{"compound": "(001)-oriented orthorhombic Hf2ZrC3 surface", "space_group": "Immm", "system": "film thickness 19.5 Å", "method": "r²SCAN", "WF [eV]": 3.54}
{"compound": "titanium(IV) carbide", "system": "(001) slab, thickness of about 9 Å, with substitution of the outermost Ti by Hf", "method": "r²SCAN", "WF [eV]": 3.94}
{"compound": "(001)-oriented monoclinic PtNi3 surface", "space_group": "C2/m", "system": "film thickness 8.5 Å", "method": "r²SCAN", "WF [eV]": 4.94}
{"compound": "rhombohedral NbSTe", "space_group": "R3m", "system": "free-standing 2D crystal, 3-layer slab", "method": "rSCAN", "remark": "doubtful", "WF [eV]": 5.07}
{"compound": "(0001)-oriented rhombohedral gallium monophosphide surface", "space_group": "R-3m", "system": "film thickness 19.3 Å", "method": "LDA", "WF [eV]": 4.60, "measured": "GaP (F-43m): work function = 4.7 eV"}
{"compound": "CdNiTiTe4", "system": "neutral Cd antisite on the Te site (next to 3 Ni and 3 Ti) in a sheet, 28 atoms/cell", "method": "PBE", "remark": "doubtful", "WF [eV]": 4.62}
{"compound": "Ag2CuAl2", "system": "(001) film, about 9 Å thick ({110} on the underlying tetragonal axes)", "method": "r²SCAN", "WF [eV]": 4.20}
{"compound": "tetrataenite (NiFe)", "system": "(110)-oriented surface, film thickness 5.2 Å", "method": "LDA", "WF [eV]": 4.72}
{"compound": "W3GeSi5", "space_group": "Fmm2", "system": "(010) surface, 13.8 Å film", "method": "PBE", "WF [eV]": 4.36}
{"compound": "(11-20)-oriented rhombohedral silver chromium diselenide surface", "space_group": "R3m", "system": "film thickness 5.6 Å", "method": "PBE", "WF [eV]": 5.03}
{"compound": "(001)-oriented monoclinic Ru3Co surface", "space_group": "C2/m", "system": "film thickness 9.1 Å", "method": "r²SCAN", "remark": "doubtful", "WF [eV]": 4.80}
{"compound": "(110)-oriented orthorhombic HfTiSi4 surface", "space_group": "F222", "system": "film thickness 8.5 Å", "method": "RPBE", "WF [eV]": 3.67}
{"compound": "monoclinic Ta2PdS6", "space_group": "C2/m", "system": "free-standing 2D crystal, 2-layer slab", "method": "r²SCAN", "WF [eV]": 5.57}
{"compound": "LiCd", "system": "(111) film, about 8 Å thick, with Zn for the outermost Cd", "method": "PBE+D3(BJ)", "WF [eV]": 2.71}
{"compound": "orthorhombic WMoTe4", "space_group": "Pmn21", "system": "free-standing 2D crystal, 4-layer slab", "method": "LDA", "WF [eV]": 4.62}
{"compound": "hafnium(IV) sulfide", "system": "neutral vacancy on the Hf sublattice in a sheet, 36 atoms/cell", "method": "PBEsol", "WF [eV]": 6.59}